When gaseous GaClBr (name: bromochlorogallium) is calculated with r²SCAN-D4//ωB97X-D3(BJ) (remark: not checked against measurements), the ionization energy without geometry relaxation is 9.18 eV, the adiabatic ionization energy (AIE) is 8.10 eV, the EA_vert is 2.34 eV, the adiabatic electron affinity (EA_a) is 2.97 eV and the E(neutral) − E(anion) at the anion's equilibrium geometry is 3.50 eV.
We ran PBE0-D3(BJ)//ωB97X-D3(BJ) on gaseous Al(OH) (name: hydroxoaluminium) (remark: not checked against measurements) and found that its ionization energy without geometry relaxation is 9.00 eV and its adiabatic ionization energy (AIE) is 8.89 eV.
When gaseous AlF3(NHMe2) (name: (dimethylamine)trifluoroaluminium) is calculated with ωB97M-V//ωB97X-D3(BJ) (remark: not checked against measurements), the ionization energy without geometry relaxation is 12.23 eV and the adiabatic ionization potential (cation consists of loosely bound fragments) is 9.70 eV.
We ran r²SCAN-D4//ωB97X-D3(BJ) on gaseous In(allyl)2 (name: bis(allyl)indium) (remark: not checked against measurements) and found that its ionization energy without geometry relaxation is 6.54 eV, its adiabatic ionization energy (AIE) is 6.14 eV, its EA_vert is 1.36 eV, its adiabatic electron affinity (EA_a) is 1.82 eV and its E(neutral) − E(anion) at the anion's equilibrium geometry is 1.91 eV.
When gaseous B(OH2) (name: aquaboron) is calculated with PBE0-D3(BJ)//ωB97X-D3(BJ) (remark: not checked against measurements; the neutral has a lower form), the ionization energy without geometry relaxation is 6.70 eV, the adiabatic ionization energy (AIE) is 6.42 eV and the EA (adiabatic, anion made up of loosely associated fragments) is 5.48 eV.
We ran PBE0-D3(BJ)//ωB97X-D3(BJ) on gaseous Sn(OH)(Me-amd) (name: (N,N'-dimethylacetamidinato)(hydroxo)tin) (remark: not checked against measurements) and found that its ionization energy without geometry relaxation is 7.79 eV, its adiabatic ionization energy (AIE) is 7.30 eV, its electron affinity (adiabatic, anion rearranged) is 0.25 eV and its E(neutral) − E(anion) at the rearranged anion geometry is 1.31 eV.
When gaseous Hf(SiMe3)Cl3 (name: trichloro(trimethylsilyl)hafnium) is calculated with PBE0-D3(BJ)//ωB97X-D3(BJ) (remark: not checked against measurements), the ionization energy without geometry relaxation is 8.47 eV, the adiabatic ionization energy (AIE) is 7.78 eV, the EA_vert is 0.75 eV, the adiabatic electron affinity (EA_a) is 1.09 eV and the E(neutral) − E(anion) at the anion's equilibrium geometry is 1.82 eV.
We ran ωB97M-V//ωB97X-D3(BJ) on gaseous TeOF3 (name: trifluorooxotellurium) (remark: not checked against measurements) and found that its ionization energy without geometry relaxation is 12.55 eV, its EA_vert is 3.63 eV and its E(neutral) − E(anion) at the anion's equilibrium geometry is 5.45 eV.
When gaseous AuMe(CO) (name: carbonyl(methyl)gold) is calculated with ωB97M-V//ωB97X-D3(BJ) (remark: not checked against measurements), the ionization energy without geometry relaxation is 9.43 eV, the adiabatic ionization energy (AIE) is 9.13 eV, the adiabatic electron affinity (EA_a) is 0.13 eV and the E(neutral) − E(anion) at the anion's equilibrium geometry is 0.83 eV.
We ran r²SCAN-D4//ωB97X-D3(BJ) on gaseous ScCl3(OMe2) (name: trichloro(dimethyl ether)scandium) (remark: not checked against measurements) and found that its ionization energy without geometry relaxation is 10.11 eV, its adiabatic ionization energy (AIE) is 9.73 eV, its adiabatic electron affinity (EA_a) is 0.57 eV and its E(neutral) − E(anion) at the anion's equilibrium geometry is 1.29 eV.
We ran ωB97M-V//ωB97X-D3(BJ) on gaseous SiCpH3 (name: (cyclopentadienyl)silane) (remark: not checked against measurements) and found that its ionization energy without geometry relaxation is 8.47 eV and its adiabatic ionization energy (AIE) is 8.14 eV.
When gaseous N2O (name: nitrous oxide) is calculated with ωB97M-V//ωB97X-D3(BJ), the ionization energy without geometry relaxation is 12.79 eV and the adiabatic ionization energy (AIE) is 12.72 eV.
We ran B2GP-PLYP-D3(BJ)//ωB97X-D3(BJ) on gaseous Mo(PF3)2 (name: bis(trifluorophosphine)molybdenum) (remark: not checked against measurements; a ground state's spin is unsure) and found that its ionization energy without geometry relaxation is 7.84 eV, its adiabatic ionization energy (AIE) is 6.94 eV, its EA_vert is 1.43 eV and its adiabatic electron affinity (EA_a) is 1.89 eV.
We ran CCSD(T)//ωB97X-D3(BJ) on gaseous GeHBr2 (name: dibromogermyl radical) (remark: not checked against measurements) and found that its ionization energy without geometry relaxation is 8.86 eV, its adiabatic ionization energy (AIE) is 7.90 eV, its EA_vert is 2.32 eV, its adiabatic electron affinity (EA_a) is 3.15 eV and its E(neutral) − E(anion) at the anion's equilibrium geometry is 3.74 eV.
When gaseous Ge(OEt) (name: ethoxogermanium) is calculated with CCSD(T)//ωB97X-D3(BJ) (remark: not checked against measurements), the ionization energy without geometry relaxation is 6.81 eV, the adiabatic ionization energy (AIE) is 6.37 eV, the EA_vert is 0.52 eV, the adiabatic electron affinity (EA_a) is 0.68 eV and the E(neutral) − E(anion) at the anion's equilibrium geometry is 0.82 eV.
When gaseous Ru(C2Me2)(CO)4 (name: (2-butyne)tetracarbonylruthenium) is calculated with PBE0-D3(BJ)//ωB97X-D3(BJ) (remark: not checked against measurements), the ionization energy without geometry relaxation is 8.07 eV, the adiabatic ionization energy (AIE) is 7.15 eV, the EA (adiabatic, anion made up of loosely associated fragments) is 0.93 eV and the anion vertical detachment energy (anion consists of loosely bound fragments) is 2.50 eV.
When gaseous MnOBr2 (name: dibromooxomanganese) is calculated with r²SCAN-D4//ωB97X-D3(BJ) (remark: not checked against measurements), the ionization energy without geometry relaxation is 9.83 eV, the adiabatic IE with rearrangement upon ionization is 10.11 eV, the EA_vert is 2.61 eV, the adiabatic electron affinity (EA_a) is 2.97 eV and the E(neutral) − E(anion) at the anion's equilibrium geometry is 3.85 eV.
When gaseous TiCl(OH) (name: chloro(hydroxo)titanium) is calculated with r²SCAN-D4//ωB97X-D3(BJ) (remark: not checked against measurements), the ionization energy without geometry relaxation is 7.64 eV, the adiabatic ionization energy (AIE) is 7.35 eV, the EA_vert is 0.64 eV, the adiabatic electron affinity (EA_a) is 0.69 eV and the E(neutral) − E(anion) at the anion's equilibrium geometry is 0.71 eV.
When gaseous Me2S2 (name: dimethyl disulfide) is calculated with B2GP-PLYP-D3(BJ)//ωB97X-D3(BJ), the ionization energy without geometry relaxation is 8.84 eV, the adiabatic ionization energy (AIE) is 7.92 eV and the adiabatic electron affinity (EA_a) is 0.12 eV.
When gaseous BH2Me (name: methylborane) is calculated with B2GP-PLYP-D3(BJ)//ωB97X-D3(BJ), the ionization energy without geometry relaxation is 11.93 eV and the adiabatic ionization energy (AIE) is 10.83 eV.
We ran r²SCAN-D4//ωB97X-D3(BJ) on gaseous CBr2I (name: dibromoiodomethyl radical) (remark: not checked against measurements) and found that its ionization energy without geometry relaxation is 7.80 eV, its EA_vert is 0.90 eV, its adiabatic electron affinity (EA_a) is 2.32 eV and its E(neutral) − E(anion) at the anion's equilibrium geometry is 3.09 eV.
We ran r²SCAN-D4//ωB97X-D3(BJ) on gaseous MoO2(NMe2)2 (name: bis(dimethylamido)dioxomolybdenum) (remark: not checked against measurements) and found that its ionization energy without geometry relaxation is 7.84 eV, its adiabatic ionization energy (AIE) is 7.65 eV, its adiabatic electron affinity (EA_a) is 0.80 eV and its E(neutral) − E(anion) at the anion's equilibrium geometry is 1.48 eV.
We ran B2GP-PLYP-D3(BJ)//ωB97X-D3(BJ) on gaseous ZrHCl3 (name: trichlorohydridozirconium) (remark: not checked against measurements) and found that its ionization energy without geometry relaxation is 11.28 eV, its adiabatic IE with rearrangement upon ionization is 9.92 eV, its EA_vert is 0.90 eV, its adiabatic electron affinity (EA_a) is 1.40 eV and its E(neutral) − E(anion) at the anion's equilibrium geometry is 1.88 eV.
When gaseous GeHMeCl2 (name: dichloro(methyl)germane) is calculated with r²SCAN-D4//ωB97X-D3(BJ) (remark: not checked against measurements), the ionization energy without geometry relaxation is 10.45 eV, the adiabatic ionization energy (AIE) is 10.34 eV, the adiabatic electron affinity (EA_a) is 0.91 eV and the E(neutral) − E(anion) at the anion's equilibrium geometry is 2.81 eV.
When gaseous SiMe2(OiPr) (name: isopropoxodimethylsilicon) is calculated with r²SCAN-D4//ωB97X-D3(BJ) (remark: not checked against measurements), the ionization energy without geometry relaxation is 7.09 eV, the adiabatic ionization energy (AIE) is 5.91 eV, the EA_vert is 0.20 eV, the adiabatic electron affinity (EA_a) is 0.82 eV and the E(neutral) − E(anion) at the anion's equilibrium geometry is 1.44 eV.
We ran PBE0-D3(BJ)//ωB97X-D3(BJ) on gaseous WI2 (name: tungsten diiodide) (remark: not checked against measurements) and found that its ionization energy without geometry relaxation is 7.75 eV, its adiabatic ionization energy (AIE) is 7.69 eV and its adiabatic electron affinity (EA_a) is 2.35 eV.
When gaseous GeHMe2Cl (name: chlorodimethylgermane) is calculated with CCSD(T)//ωB97X-D3(BJ) (remark: not checked against measurements), the ionization energy without geometry relaxation is 10.63 eV and the adiabatic ionization energy (AIE) is 9.94 eV.
We ran ωB97M-V//ωB97X-D3(BJ) on gaseous SbH2(OEt) (name: ethoxodihydridoantimony) (remark: not checked against measurements) and found that its ionization energy without geometry relaxation is 9.78 eV, its adiabatic ionization energy (AIE) is 8.89 eV, its adiabatic electron affinity (EA_a) is 0.05 eV and its E(neutral) − E(anion) at the anion's equilibrium geometry is 1.55 eV.
When gaseous SnOCl2 (name: dichlorooxotin) is calculated with PBE0-D3(BJ)//ωB97X-D3(BJ) (remark: not checked against measurements), the ionization energy without geometry relaxation is 10.18 eV, the adiabatic ionization energy (AIE) is 9.75 eV, the EA_vert is 1.69 eV, the adiabatic electron affinity (EA_a) is 3.08 eV and the E(neutral) − E(anion) at the anion's equilibrium geometry is 4.02 eV.
We ran B2GP-PLYP-D3(BJ)//ωB97X-D3(BJ) on gaseous Al(vinyl)2 (name: divinylaluminium) (remark: not checked against measurements) and found that its ionization energy without geometry relaxation is 7.15 eV, its adiabatic ionization energy (AIE) is 6.22 eV, its EA_vert is 0.64 eV, its adiabatic electron affinity (EA_a) is 1.04 eV and its E(neutral) − E(anion) at the anion's equilibrium geometry is 1.36 eV.
We ran r²SCAN-D4//ωB97X-D3(BJ) on gaseous Sn(SiH3) (name: (silyl)tin) (remark: not checked against measurements) and found that its ionization energy without geometry relaxation is 7.36 eV, its adiabatic ionization energy (AIE) is 7.28 eV, its EA_vert is 1.60 eV, its adiabatic electron affinity (EA_a) is 1.70 eV and its E(neutral) − E(anion) at the anion's equilibrium geometry is 1.75 eV.
We ran B2GP-PLYP-D3(BJ)//ωB97X-D3(BJ) on gaseous Ca(O2CH) (name: (formato)calcium) (remark: not checked against measurements) and found that its ionization energy without geometry relaxation is 5.60 eV, its adiabatic ionization energy (AIE) is 5.52 eV, its EA_vert is 0.70 eV, its adiabatic electron affinity (EA_a) is 0.78 eV and its E(neutral) − E(anion) at the anion's equilibrium geometry is 0.81 eV.